Calculated properties

According to r²SCAN, V_Al–V_Zr complex in tetragonal zirconium trialuminide (I4/mmm) (D023 structure) (remark: not checked against measurements; a lower path may exist) has an in-plane migration volume ΔVm (basal plane) of 1.8 Å³, an effective attempt frequency from the Vineyard formula, within the basal plane of 57 THz and a magnitude of the imaginary frequency at the saddle point for basal-plane migration of 3.5 THz.

According to r²SCAN, an Au self-interstitial in monoclinic AlAu (P2₁/m) (cell with β = 92°) (remark: not checked against measurements) has a ΔVm for the hop across (100) of 1.8 Å³, an attempt frequency ν* from harmonic transition-state theory (Vineyard), across (100) of 3.6 THz and a ν_imag at the saddle point, in magnitude, across (100) of 0.7 THz.

At the r²SCAN level, a Ru self-interstitial in tetragonal Al₃Ru₂ (I4/mmm) (remark: not checked against measurements; a lower path may exist; uses lower magnetic states in which it wasn't relaxed) shows an in-plane migration volume ΔVm (basal plane) of -0.6 Å³, an effective attempt frequency from the Vineyard formula, within the basal plane of 3.7 THz and a magnitude of the imaginary frequency at the saddle point for basal-plane migration of 1.8 THz.

At the r²SCAN level, a Pd vacancy defect in orthorhombic palladium monosilicide (Pnma) (remark: not checked against measurements; a lower path may exist) shows a migration volume along c of 5.2 Å³, a harmonic TST attempt frequency (Vineyard) for hops along c of 51 THz and an absolute value of the imaginary vibrational frequency at the transition state for the jump along the c axis of 3.7 THz.

At the r²SCAN level, Al on Au's site paired with one Au vacancy in AuAl2 (Fm-3m) (remark: not checked against measurements) shows a migration volume of 4.1 Å³, an attempt frequency from Vineyard theory of 5.7 THz and a magnitude of the unstable-mode frequency at the saddle point of 2.3 THz.

At the r²SCAN level, an Al self-interstitial in monoclinic Al₈Mo₃ (C2/m) (cell with β = 101°) (remark: not checked against measurements) shows a migration volume along a of 1.2 Å³, a ν0 (Vineyard), a-axis hop of 3.2 THz and a modulus of the transition state's imaginary vibrational frequency for the jump along the a axis of 3.5 THz.

According to r²SCAN, a Ta self-interstitial in hexagonal tantalum disilicide (P6₂22) (remark: not checked against measurements; a lower path may exist) has an in-plane migration volume ΔVm (basal plane) of 6.1 Å³, an effective attempt frequency from the Vineyard formula, within the basal plane of 14 THz and a magnitude of the imaginary frequency at the saddle point for basal-plane migration of 2.0 THz.

According to r²SCAN, substitutional Si on the V sublattice paired with a single V vacancy in hexagonal vanadium disilicide (P6₂22) (remark: not checked against measurements; a lower path may exist; uses lower magnetic states in which it wasn't relaxed) has an in-plane migration volume ΔVm (basal plane) of 11.8 Å³, an effective attempt frequency from the Vineyard formula, within the basal plane of 45 THz and a magnitude of the imaginary frequency at the saddle point for basal-plane migration of 3.0 THz.

According to r²SCAN, Al vacancy in Al5W (P6322) (remark: not checked against measurements) has a migration volume along c of 2.8 Å³, a harmonic TST attempt frequency (Vineyard) for hops along c of 3.8 THz and an absolute value of the imaginary vibrational frequency at the transition state for the jump along the c axis of 4.0 THz.

According to r²SCAN, Al vacancy in HfAl (Cmcm) (remark: not checked against measurements; a lower path may exist) has an activation volume of migration along the b axis of 16.9 Å³, a Vineyard attempt frequency along b of 82 THz and an absolute value of the imaginary vibrational frequency of the transition state for the hop along b of 5.3 THz.

According to r²SCAN, Cu_Al–V_Al defect complex in monoclinic AlCu (C2/m) (cell with β = 125°) (remark: not checked against measurements; its lowest form is Cu vacancy plus 2 × Cu on Al's site; a lower path may exist; the path runs obliquely to this direction) has a migration volume along c of 6.3 Å³, a harmonic TST attempt frequency (Vineyard) for hops along c of 5.1 THz and an absolute value of the imaginary vibrational frequency at the transition state for the jump along the c axis of 3.0 THz.

At the r²SCAN level, V_Zr–V_Al complex in orthorhombic AlZr (Cmcm) (remark: not checked against measurements; a lower path may exist; uses lower magnetic states in which it wasn't relaxed) shows a migration volume along a of -2.0 Å³, a ν0 (Vineyard), a-axis hop of 43 THz and a modulus of the transition state's imaginary vibrational frequency for the jump along the a axis of 3.0 THz.

According to r²SCAN, Si on Co's site paired with one Co vacancy in CoSi (P213) (remark: not checked against measurements) has a migration volume of 5.5 Å³, an attempt frequency from Vineyard theory of 29 THz and a magnitude of the unstable-mode frequency at the saddle point of 4.0 THz.

According to r²SCAN, a Ta vacancy defect in tetragonal tantalum trialuminide (I4/mmm) (D022 structure) (remark: not checked against measurements; a lower path may exist) has an in-plane migration volume ΔVm (basal plane) of 4.2 Å³, an effective attempt frequency from the Vineyard formula, within the basal plane of 250 THz and a magnitude of the imaginary frequency at the saddle point for basal-plane migration of 1.5 THz.

According to r²SCAN, a Si vacancy defect in orthorhombic titanium disilicide (Fddd) (with a the shortest axis and c the longest) (remark: not checked against measurements) has a migration volume along c of 1.7 Å³, a harmonic TST attempt frequency (Vineyard) for hops along c of 11 THz and an absolute value of the imaginary vibrational frequency at the transition state for the jump along the c axis of 3.4 THz.

According to r²SCAN, Si_W–V_W defect complex in tetragonal pentatungsten trisilicide (I4/mcm) (remark: not checked against measurements; a lower path may exist) has an in-plane migration volume ΔVm (basal plane) of 4.4 Å³, an effective attempt frequency from the Vineyard formula, within the basal plane of 90 THz and a magnitude of the imaginary frequency at the saddle point for basal-plane migration of 1.9 THz.

At the r²SCAN level, Rh on Si's site paired with one Si vacancy in RhSi (Pnma) (remark: not checked against measurements; a lower path may exist) shows a migration volume along a of 1.7 Å³, a ν0 (Vineyard), a-axis hop of 13 THz and a modulus of the transition state's imaginary vibrational frequency for the jump along the a axis of 5.5 THz.

At the r²SCAN level, Li_Al–V_Al defect complex in cubic lithium aluminide (Fd3̄m) (remark: not checked against measurements; its lowest form is Li vacancy plus 2 × Li on Al's site) shows a migration volume of 1.6 Å³, an attempt frequency from Vineyard theory of 32 THz and a magnitude of the unstable-mode frequency at the saddle point of 3.7 THz.

According to r²SCAN, interstitial Al in Zr3Al (Pm-3m) (remark: not checked against measurements) has a migration volume of -0.2 Å³, an attempt frequency from Vineyard theory of 2.8 THz and a magnitude of the unstable-mode frequency at the saddle point of 1.7 THz.